{"compound": "Gd3Co6Ga2", "space_group": "Im-3m", "method": "PBE+U", "largest spin moment on one atom [μB]": 7.040}
{"compound": "Hf3IrCu2Al3", "space_group": "P-62m", "system": "at 12 GPa", "method": "LDA", "volume [Å³ per atom]": 15}
{"compound": "monoclinic NiPS3", "space_group": "C2/m", "system": "[100] axis strained uniaxially by +2%", "method": "r2SCAN+rVV10", "volume [Å³ per atom]": 19}
{"compound": "tetragonal CoTa8", "space_group": "I4/mmm", "system": "under biaxial strain of -1% in the (001) plane", "method": "GGA-PBEsol", "volume [Å³ per atom]": 17}
{"compound": "tetragonal Ag2Ni5Zr", "space_group": "I4/mmm", "method": "WC", "remark": "doubtful: it includes the strain energy of another functional's geometry", "energy of formation [eV per atom]": -0.1}
{"compound": "YNi2C2", "space_group": "Fddd", "method": "GGA-PBEsol", "density of states within about 0.2 eV of the Fermi level [states/eV per atom]": 0.463}
{"compound": "tetragonal CoTe", "space_group": "I4/m", "method": "r²SCAN", "calculated band gap [eV]": 0.0}
{"compound": "monoclinic As2Se5", "space_group": "C2/m", "system": "fixed As2Te5 cell", "method": "optB88-vdW", "calculated band gap [eV]": 0.0}
{"compound": "monoclinic NiPd2CoGe8", "space_group": "C2", "method": "HSE", "calculated band gap [eV]": 0.0}
{"compound": "tetragonal Cu2CsP", "space_group": "I41/amd", "system": "pressurized to 2 GPa", "method": "GGA-PBEsol", "hole mass (harmonic mean over directions) [m_e]": 0.728}
{"compound": "monoclinic HgCu2SiSSe3", "space_group": "Cm", "method": "r²SCAN", "mean electron mass [electron masses]": 0.09}
{"compound": "hexagonal Ga2PbPt2", "space_group": "P63/mmc", "method": "PET-MAD-S 1.6 (machine-learned potential)", "remark": "without LO-TO splitting", "top optical phonon [cm⁻¹]": 194}
{"compound": "CoPt6Ni5", "space_group": "Cmmm", "method": "r²SCAN", "calculated band gap [eV]": 0.0}
{"compound": "trigonal Hg2ZnSSe2", "space_group": "P3m1", "method": "MS-B86bl", "density of states within about 0.2 eV of the Fermi level [states/eV per atom]": 0.436}
{"compound": "monoclinic Al5AgNi2Co2", "space_group": "P2/m", "method": "LAK", "density of states within about 0.2 eV of the Fermi level [states/eV per atom]": 0.448}
{"compound": "orthorhombic C2N2S2", "space_group": "P212121", "method": "HSE06+D3(BJ)", "calculated band gap [eV]": 3.6}